| Crystal | Symmetry | Case | Theory | Remark | Result |
|---|---|---|---|---|---|
| orthorhombic TaNb₁₂Sb₃ | #47 | Ti-on-Nb substitution (site 3 of 5), doped with 8.33% titanium | TM | - | near-Fermi-level density of states (DOS, window half-width ≈ 0.4 eV) 0.855 states/eV per atom |
| orthorhombic Fe₅Pt₆Ni | #65 | - | DFT (PBEsol) | - | near-Fermi-level density of states (DOS, window half-width ≈ 0.4 eV) 0.873 states/eV per atom; spin polarisation near the Fermi level -34.52 %; maximum local spin moment 3.034 μB |
| rhombohedral Cu₂ZnO₄ | #160 | - | HSE06 hybrid DFT | - | near-Fermi-level density of states (DOS, window half-width ≈ 0.4 eV) 0.376 states/eV per atom |
| monoclinic Ta₃Nb₈ | #12 | Hf-on-Ta substitution (site 1 of 2), doped with 16.7% hafnium | optPBE-vdW | - | near-Fermi-level density of states (DOS, window half-width ≈ 0.4 eV) 1.431 states/eV per atom |
| tetragonal Cu₉GaAl₂ | #123 | Pb-on-Al substitution, sublattice concentration 1/8 | r2SCAN+SOC | - | near-Fermi-level density of states (DOS, window half-width ≈ 0.4 eV) 0.278 states/eV per atom |
| BaLaGe2 | Cmcm | - | HSE06 hybrid DFT | - | near-Fermi-level density of states (DOS, window half-width ≈ 0.4 eV) 0.562 states/eV per atom |
| monoclinic Y₆ZnTe₃S₂ | #12 | P-on-Te substitution (site 1 of 2), sublattice concentration 1/9 | DFT (PBEsol) | - | near-Fermi-level density of states (DOS, window half-width ≈ 0.4 eV) 0.442 states/eV per atom |
| Sr3Au2In7 | C2/m | Sn substituting for In (7-fold site), 1 in 21 | BEEF-vdW | - | near-Fermi-level density of states (DOS, window half-width ≈ 0.4 eV) 0.420 states/eV per atom |
| tetragonal Nb₂Pt₉Al | #123 | neutral Pt-site vacancy (site 1 of 4), calculated in a cell of 24 atoms | HSE06 hybrid DFT | - | near-Fermi-level density of states (DOS, window half-width ≈ 0.4 eV) 0.453 states/eV per atom |
| TiAu8 | I4/mmm | - | DFT-LDA | - | near-Fermi-level density of states (DOS, window half-width ≈ 0.4 eV) 0.688 states/eV per atom |
| trigonal MoCu₂Al₆ | #164 | - | PBEsol+SOC | - | near-Fermi-level density of states (DOS, window half-width ≈ 0.4 eV) 0.423 states/eV per atom |
| tetragonal CrRu₂Zn | #123 | neutral O interstitial defect, calculated in a cell of 32 atoms | WC | - | near-Fermi-level density of states (DOS, window half-width ≈ 0.4 eV) 0.829 states/eV per atom |
| tetragonal Co₈Pd | #139 | - | r2SCAN meta-GGA | - | near-Fermi-level density of states (DOS, window half-width ≈ 0.4 eV) 0.781 states/eV per atom; spin polarisation near the Fermi level -68.82 %; maximum local spin moment 1.980 μB |
| cubic Cr | #229 | substitutional Pd, sublattice concentration 1/32 | r2SCAN meta-GGA | doubtful: the cells may be in different spin or electronic states, so their differences needn't come from the stated change | near-Fermi-level density of states (DOS, window half-width ≈ 0.4 eV) 0.218 states/eV per atom |
| rhombohedral Nb₂Cr₃Co | #166 | neutral Cr-on-Co antisite, calculated in a cell of 24 atoms | HISS | - | near-Fermi-level density of states (DOS, window half-width ≈ 0.4 eV) 0.629 states/eV per atom |
| tetragonal EuCo₂P₂ | #139 | Ni-on-Co substitution, sublattice concentration 1/10 | DFT (PBEsol) | - | near-Fermi-level density of states (DOS, window half-width ≈ 0.4 eV) 1.522 states/eV per atom; spin polarisation near the Fermi level 60.21 %; net μ_spin per cell 39.64 μB; maximum local spin moment 6.578 μB |
| hexagonal Zr₂S | #194 | Hf-on-Zr substitution, sublattice concentration 1/16 | HSE06 hybrid DFT | - | near-Fermi-level density of states (DOS, window half-width ≈ 0.4 eV) 0.341 states/eV per atom |
| trigonal TiCoGe | #157 | - | TM | - | near-Fermi-level density of states (DOS, window half-width ≈ 0.4 eV) 0.719 states/eV per atom; spin polarisation near the Fermi level 7.45 %; maximum local spin moment 0.420 μB |
| Ca2Ir4ZnGa3 | P-4m2 | - | DFT (PBEsol) | - | near-Fermi-level density of states (DOS, window half-width ≈ 0.4 eV) 0.388 states/eV per atom |
| tetragonal Zr₂TaSi₂ | #127 | - | DFT (PBEsol) | - | near-Fermi-level density of states (DOS, window half-width ≈ 0.4 eV) 0.471 states/eV per atom; Voigt–Reuss–Hill shear modulus 114.7 GPa; Hill-averaged Young's modulus 280.4 GPa; elastic stiffness constant C11 336.6 GPa; elastic stiffness constant C12 88.78 GPa; elastic stiffness constant C13 108.8 GPa |
| tetragonal Y₂Ni₄Ge₃Si | #115 | - | GAM | - | near-Fermi-level density of states (DOS, window half-width ≈ 0.4 eV) 0.555 states/eV per atom |
| orthorhombic ordered Sn₀.₆Ge₀.₄ | #22 | Sb-on-Sn substitution (site 2 of 3), sublattice concentration 1/18 | SOGGA | - | near-Fermi-level density of states (DOS, window half-width ≈ 0.4 eV) 0.191 states/eV per atom |
| rhombohedral Zr₅P₂S₄ | #166 | - | r2SCAN+D3(BJ)-ATM | - | near-Fermi-level density of states (DOS, window half-width ≈ 0.4 eV) 0.351 states/eV per atom |
| Si3CGe2 | P3m1 | Sn substituting for Ge (site 1 of 2), 1 in 8 | r2SCAN meta-GGA | - | near-Fermi-level density of states (DOS, window half-width ≈ 0.4 eV) 0.125 states/eV per atom |
| tetragonal Pt₂NiZn | #123 | neutral Zn-site vacancy, calculated in a cell of 32 atoms | MS1 | - | near-Fermi-level density of states (DOS, window half-width ≈ 0.4 eV) 0.612 states/eV per atom; spin polarisation near the Fermi level -28.92 %; net μ_spin per cell 10.71 μB; maximum local spin moment 1.040 μB |
| cubic TiAl₇ | #225 | - | HSE06 hybrid DFT | - | near-Fermi-level density of states (DOS, window half-width ≈ 0.4 eV) 0.506 states/eV per atom |
| monoclinic Mg₂Au₄Sn | #12 | neutral Sn-site vacancy, calculated in a cell of 42 atoms | r2SCAN+SOC | - | near-Fermi-level density of states (DOS, window half-width ≈ 0.4 eV) 0.294 states/eV per atom |
| triclinic TaWMo₄P₆ | #1 | - | DFT (PBEsol) | - | near-Fermi-level density of states (DOS, window half-width ≈ 0.4 eV) 0.433 states/eV per atom |
| tetragonal MoIr₂ | #141 | - | SCAN+rVV10 | - | near-Fermi-level density of states (DOS, window half-width ≈ 0.4 eV) 0.666 states/eV per atom |
| Ta6Nb5 | C2/m | neutral Ta vacancy (site 3 of 3), 33-atom cell | DFT (PBEsol) | - | near-Fermi-level density of states (DOS, window half-width ≈ 0.4 eV) 1.300 states/eV per atom |
| rhombohedral Pt₅Pd₃ | #166 | Ni-on-Pd substitution, sublattice concentration 1/12 | HSE06 hybrid DFT | - | near-Fermi-level density of states (DOS, window half-width ≈ 0.4 eV) 0.635 states/eV per atom; spin polarisation near the Fermi level -53.07 %; maximum local spin moment 1.488 μB |
| Sc2SiTe | R-3m | - | HSE12 | - | near-Fermi-level density of states (DOS, window half-width ≈ 0.4 eV) 0.103 states/eV per atom |